Calculated properties

1. AlV11 in Immm, no. 71: DFT (r2SCAN) volume per atom 13.7 Å³/atom
2. Pt3Pd2Ti3 in Immm, no. 71: DFT (r2SCAN) ε″ (interband, 3 eV) 22, ε″ (interband, 5 eV) 10